DFT results

r2SCAN-D4//ωB97X-D3(BJ) gives gaseous WCl3⁻ (quintet, anion of: tungsten trichloride) (remark: the triplet is spin-contaminated, so the true gap may differ much) an electronic energy of the triplet relative to the quintet of 0.42 eV. r2SCAN+rVV10 gives one Sb atom on free-standing monolayer 1H-WSe2 with a vacancy of one W and three of its Se neighbours (cut from the upper face) (remark: this method missed its lab check) a binding energy (at its deepest site, against the free atom, positive if bound) of 2.72 eV, an energy relative to the free atom (at the transition state for passing through) of -1.52 eV, an energy relative to bulk Sb (at its deepest site) of 0.07 eV, an energy relative to bulk Sb (at the transition state for passing through) of 1.27 eV, an energy relative to an adatom on the pristine sheet (at its deepest site) of -2.47 eV and an energy relative to an adatom on the pristine sheet (at the transition state for passing through) of -1.27 eV. HSE06+rVV10 on r2SCAN+rVV10 geometries gives single W atom on freestanding monolayer 1H-WSe2 with an O_Se substitutional defect in the upper face (remark: not checked against measurements; the top is a crossing of two electronic states; assumes that the spin changes freely; a lower state that displaces an atom of the sheet isn't counted) a barrier to pass through the sheet from its deepest site of 2.50 eV. scalar-relativistic MP2 predicts that the Ge–Bi pair (neutral atoms, isolated) (lowest state found, classical two-body scattering using the repulsive portion of V(R), COM collision energy) (remark: not checked against measurements) has a momentum-transfer cross section (at 100 eV) of 4.97 Å² and a momentum-transfer cross section (at 300 eV) of 3.24 Å². r2SCAN+rVV10//rev-vdW-DF2 gives the reaction O2* → 2 O* on Ru(0001) precovered with 2.9 tmm per nm² (1.02 nm² cell, tmm: trimethylenemethane) (remark: the same calculation in rev-vdW-DF2 missed its lab check on clean surfaces' barriers; any barrier to entering the layer is left out; no saddle, as the path falls straight to the products; the top lies below the separated reactants or products) an energy of the proposed path's top relative to the gas-phase reactant of -2.35 eV. DFT-HSE06 predicts that substitutional F at the O site in a-InGaZnO with In:Ga:Zn = 10:1:1 (Fermi level at Ec, μ referenced to ½E[F2] and ½E[O2]) (remark: a learned potential made the glass; not checked against measurements; the sites that gave a value needn't be typical; some sites trap no further electrons; some of its traps are shallow in r2SCAN, and may ionise in a larger cell) has a standard deviation over sites of the formation energy (charge -1) of 0.96 eV. DFT-r2SCAN predicts that a Zn atom (bonded to 4 O; 3.59 Å from the defect) at an O vacancy (charge +2; the missing O was bonded to 1 In, 1 Ga and 1 Zn; nearest metals Zn at 2.2 Å, Ga at 3.0 Å, Zn at 3.4 Å, In at 3.4 Å and Zn at 3.4 Å) in low-density a-InGaZnO4 model with ρ = 5.24 g·cm⁻³ (remark: not checked against measurements; a learned potential made the glass; the structure isn't a minimum in HSE06; includes a lasting rearrangement of the glass; without the cell's charged background, about 0.2 eV higher per unit of positive charge; with the core hole its sign may differ) has an initial-state Zn 1s binding-energy shift (relative to its element's mean in the defect-free film) of 0.00 eV and an initial-state Zn 1s binding-energy shift (relative to the same atom without the defect) of -0.24 eV. RPBE//rev-vdW-DF2 gives the decomposition of Al(CH3)3* to Al(CH3)2* + CH3* on the (111) face of Al3Sc terminated by both aluminum and scandium and carrying 16.4 Al adatoms per square nanometer (in-plane cell area 1.16 nm²) (remark: the surface itself rearranges; the layer rearranges into a lower form than its reference; an adsorbed state may be short-lived; only an estimate, as no saddle converged; the top lies below the separated reactants or products) a reverse activation barrier from the separately adsorbed products of 0.16 eV. B3LYP-D4/C-PCM predicts that the second transition state in the aqueous oxidation of the Si-H bond of Si(GeH3)(SiH3)(OH)-H (a cluster model of SiGe) by H2O2 (3 further explicit waters, etchant at 1 mol/L, multistep oxidation; at this point: H-O forms, Si-H breaks, O-O breaks and H transfer) has a Si-H distance (bond to the leaving group) of 1.605 Å and a magnitude of the imaginary frequency of 586 cm-1. r2SCAN+rVV10 gives HfO2:(Sc,Ta) in the polar Pca2₁ phase, on 6.25% and 6.25% of cation sites respectively (zero stress, one Hf28Sc2Ta2O64 SQS supercell, best unconstrained minimum-energy path found for switching 32 f.u.) (remark: not checked against measurements) a switching barrier of 56.5 meV per formula unit. r2SCAN+rVV10//rev-vdW-DF2 gives Al(EtCp)I2 adsorbed on Al/Ir-terminated IrAl(110) (remark: the same calculation in rev-vdW-DF2 missed its lab check) an adsorption energy (negative if bound) of -4.14 eV and a formation energy (against Al(s), CH4(g), HI(g) and H2(g)) of 1.53 eV. DFT-HSE06 predicts that nitrogen replacing oxygen (N(O)) in ferroelectric orthorhombic hafnium oxide (charge +2, spin 1/2, on the O site with 3 Hf at a mean 2.10 Å, about C1 symmetry, nucleus: O with 4 Hf at 2.13 to 2.28 Å, 2.49 Å from the atom with the most spin) (remark: the electron may be partly the host's own) has an isotropic ¹⁷O hyperfine coupling a of -5.76 MHz, an axial ¹⁷O hyperfine coupling b (A∥ = a + 2b) of -2.64 MHz, a quadrupole coupling eQVzz/h of ¹⁷O of -1.48 MHz, a field-gradient asymmetry η of 0.64, a net spin on the atom (in its Voronoi cell) of 0.013 electrons and a net s spin on the atom (in its PAW sphere) of 0.001 electrons. optB88-vdW//rev-vdW-DF2 predicts that C2H6* → 2 CH3* on Al/Ni-terminated NiAl(110) (remark: not checked against measurements) has a reaction energy (each species adsorbed separately) of 1.18 eV. B3LYP-D4/C-PCM predicts that the attack of HF2⁻, accompanied by NH4⁺, that cleaves the In–O bond of In(OH)2(H2O)-OIn(OH)2(H2O) (a molecular model of In2O3) in water (3 additional explicit water molecules, 1 M preassociated etchant, incoming ligand binds to the metal first) (remark: this method missed its lab check; rough, as its top isn't a saddle; the metal has fewer neighbors than in many solids, so may react far more easily than its film; the metal may hold too few waters; ωB97M-V's barriers on metals are below measured ones; forms with a further bridge, which can be much lower, were left out) has a Gibbs energy rise at 25 °C (between the two points that set ωB97M-V's barrier) of 32.3 kJ/mol. PBE0-D3(BJ)//ωB97X-D3(BJ) predicts that the gas-phase dissociative ionization e⁻ + SiH(NEt2) → SiH⁺ + NEt2 + 2 e⁻ (remark: not checked against measurements) has a thermochemical threshold energy at 0 K of 11.97 eV. scalar-relativistic ωB97M-V predicts that an isolated pair of neutral Be and Co atoms (lowest electronic state found, relative to the separate atoms) (remark: not checked against measurements) has an interaction energy (0.1 Å apart) of 7791.2 eV, an interaction energy (0.125 Å apart) of 5448.6 eV, an interaction energy (0.15 Å apart) of 3989.4 eV, an interaction energy (0.2 Å apart) of 2304.5 eV, an interaction energy (0.25 Å apart) of 1417.6 eV and an interaction energy (0.3 Å apart) of 918.6 eV.